Sc3FeGe3 in C2/m | r²SCAN | per-atom electron population of the occupied Ge(4p) states 3.2 | mean energy of the filled germanium 4p states measured from the Fermi level -3.00 eV
Gd2W3O12 in Pbcn | r²SCAN | per-atom electron population of the occupied Gd(5d) states 1.0 | occupied Gd 5d band center relative to the valence band maximum -2.39 eV | per-atom electron population of the occupied Gd(4f) states 7.1 | occupied Gd 4f band center relative to the valence band maximum -1.55 eV | per-atom electron population of the occupied W(5d) states 3.1 | occupied W 5d band center relative to the valence band maximum -3.18 eV
TiTaGaC in P63mc | r²SCAN | per-atom electron population of the occupied Ti(3d) states 2.8 | mean energy of the filled titanium 3d states measured from the Fermi level -2.66 eV | per-atom electron population of the occupied Ta(5d) states 3.9 | mean energy of the filled tantalum 5d states measured from the Fermi level -3.34 eV | per-atom electron population of the occupied Ga(4s) states 1.2 | mean energy of the filled gallium 4s states measured from the Fermi level -6.37 eV
RaAc2PtO5 in P4/mbm | r²SCAN | per-atom electron population of the occupied O(2p) states 4.8 | occupied O 2p band center relative to the valence band maximum -2.87 eV
LiH2PO2 in C2/m | r²SCAN+rVV10 | per-atom electron population of the occupied H(1s) states 1.1 | occupied H 1s band center relative to the valence band maximum -3.66 eV | per-atom electron population of the occupied P(3p) states 1.9 | occupied P 3p band center relative to the valence band maximum -4.63 eV | per-atom electron population of the occupied O(2p) states 5.1 | occupied O 2p band center relative to the valence band maximum -2.06 eV
Mg5Ta3N8 in R-3m | r²SCAN | per-atom electron population of the occupied Ta(5d) states 2.8 | mean energy of the filled tantalum 5d states measured from the Fermi level -5.47 eV | per-atom electron population of the occupied N(2p) states 4.5 | mean energy of the filled nitrogen 2p states measured from the Fermi level -4.55 eV
Ti3NbC in C2/m | r²SCAN | per-atom electron population of the occupied Ti(3d) states 2.8 | mean energy of the filled titanium 3d states measured from the Fermi level -1.63 eV | per-atom electron population of the occupied Nb(4d) states 4.6 | mean energy of the filled niobium 4d states measured from the Fermi level -1.42 eV | per-atom electron population of the occupied C(2p) states 3.4 | mean energy of the filled carbon 2p states measured from the Fermi level -3.32 eV
Au8InSi2 in C2/m | r²SCAN | per-atom electron population of the occupied Si(3p) states 3.1 | mean energy of the filled silicon 3p states measured from the Fermi level -4.82 eV
Cs2TlIn3F12 in R-3m | r²SCAN | per-atom electron population of the occupied Cs(5p) states 5.9 | occupied Cs 5p band center relative to the valence band maximum -5.61 eV | per-atom electron population of the occupied Tl(6s) states 1.9 | occupied Tl 6s band center relative to the valence band maximum -1.51 eV | per-atom electron population of the occupied Tl(6p) states 0.4 | occupied Tl 6p band center relative to the valence band maximum -2.53 eV
C10H10BCl3CuF4N2S2 in P-1 | r²SCAN+rVV10 | per-atom electron population of the occupied Cl(3p) states 5.6 | occupied Cl 3p band center relative to the valence band maximum -2.01 eV | per-atom electron population of the occupied F(2p) states 5.6 | occupied F 2p band center relative to the valence band maximum -4.73 eV
CrFe12Ge3 in Pm-3m | r²SCAN | per-atom electron population of the occupied Cr(3d) states 5.0 | mean energy of the filled chromium 3d states measured from the Fermi level -3.25 eV | per-atom electron population of the occupied Fe(3d) states 6.8 | mean energy of the filled iron 3d states measured from the Fermi level -2.70 eV | per-atom electron population of the occupied Ge(4s) states 1.4 | mean energy of the filled germanium 4s states measured from the Fermi level -10.17 eV
La6As2Se3S in C2/m | r²SCAN+rVV10 | per-atom electron population of the occupied La(5d) states 2.0 | per-atom electron population of the occupied La(4f) states 0.2 | mean energy of the filled lanthanum 4f states measured from the Fermi level -2.37 eV | per-atom electron population of the occupied As(4s) states 1.4 | mean energy of the filled arsenic 4s states measured from the Fermi level -10.65 eV | per-atom electron population of the occupied As(4p) states 3.7
fluorite-type NpH2 | r²SCAN | per-atom electron population of the occupied Np(6d) states 2.2 | mean energy of the filled neptunium 6d states measured from the Fermi level -3.33 eV | per-atom electron population of the occupied Np(5f) states 4.1 | mean energy of the filled neptunium 5f states measured from the Fermi level -1.01 eV | per-atom electron population of the occupied H(1s) states 1.0 | mean energy of the filled hydrogen 1s states measured from the Fermi level -4.85 eV
Cu4TeS3 in Pmn21 | r²SCAN | per-atom electron population of the occupied Cu(3d) states 9.6 | mean energy of the filled copper 3d states measured from the Fermi level -2.71 eV | per-atom electron population of the occupied Te(5s) states 1.8 | mean energy of the filled tellurium 5s states measured from the Fermi level -11.37 eV | per-atom electron population of the occupied Te(5p) states 4.4 | mean energy of the filled tellurium 5p states measured from the Fermi level -2.77 eV
TlCrAsO6 in C2 | r²SCAN | per-atom electron population of the occupied Tl(6s) states 0.8 | occupied Tl 6s band center relative to the valence band maximum -6.40 eV | per-atom electron population of the occupied Tl(6p) states 0.7 | occupied Tl 6p band center relative to the valence band maximum -4.63 eV | per-atom electron population of the occupied Cr(3d) states 3.9 | occupied Cr 3d band center relative to the valence band maximum -3.14 eV
C4H4AgN3O2 in Pca21 | r²SCAN+rVV10 | per-atom electron population of the occupied N(2p) states 3.4 | occupied N 2p band center relative to the valence band maximum -5.56 eV | per-atom electron population of the occupied H(1s) states 0.7 | occupied H 1s band center relative to the valence band maximum -6.70 eV
La2Ni4ZnP3 in P-4m2 | r²SCAN | per-atom electron population of the occupied Zn(3d) states 9.9 | mean energy of the filled zinc 3d states measured from the Fermi level -7.77 eV | per-atom electron population of the occupied P(3p) states 3.9 | mean energy of the filled phosphorus 3p states measured from the Fermi level -4.20 eV
NaNpVCl6 in P-31c | r²SCAN+U | per-atom electron population of the occupied Np(6d) states 1.6 | per-atom electron population of the occupied Np(5f) states 4.2 | occupied Np 5f band center relative to the valence band maximum -0.41 eV | per-atom electron population of the occupied V(3d) states 3.6 | occupied V 3d band center relative to the valence band maximum -0.96 eV | per-atom electron population of the occupied Cl(3p) states 5.5
SrMgPt in P4/nmm | r²SCAN | per-atom electron population of the occupied Pt(5d) states 9.6 | mean energy of the filled platinum 5d states measured from the Fermi level -3.06 eV
LiInRh4O8 in F-43m | r²SCAN | per-atom electron population of the occupied O(2p) states 4.9 | occupied O 2p band center relative to the valence band maximum -4.69 eV
Tl2Hg(SeO3)2 in R-3m | r²SCAN | per-atom electron population of the occupied Se(4p) states 2.2 | occupied Se 4p band center relative to the valence band maximum -4.93 eV | per-atom electron population of the occupied O(2p) states 4.9 | occupied O 2p band center relative to the valence band maximum -2.75 eV
TlCu2ZrF8 in C2/m | r²SCAN+U | per-atom electron population of the occupied Zr(4d) states 1.5 | mean energy of the filled zirconium 4d states measured from the Fermi level -7.10 eV | per-atom electron population of the occupied F(2p) states 5.6 | mean energy of the filled fluorine 2p states measured from the Fermi level -5.86 eV
Cu2ZrTeSeS in C2/m | r²SCAN | per-atom electron population of the occupied Cu(3d) states 9.7 | mean energy of the filled copper 3d states measured from the Fermi level -3.00 eV | per-atom electron population of the occupied Zr(4d) states 2.8 | mean energy of the filled zirconium 4d states measured from the Fermi level -3.56 eV | per-atom electron population of the occupied Te(5s) states 1.8 | mean energy of the filled tellurium 5s states measured from the Fermi level -11.52 eV
Ag3Sc3ZrTe8 in R-3m | r²SCAN+rVV10 | per-atom electron population of the occupied Ag(4d) states 9.9 | occupied Ag 4d band center relative to the valence band maximum -4.19 eV | per-atom electron population of the occupied Sc(3d) states 1.7 | occupied Sc 3d band center relative to the valence band maximum -2.63 eV | per-atom electron population of the occupied Zr(4d) states 2.7 | per-atom electron population of the occupied Te(5s) states 1.8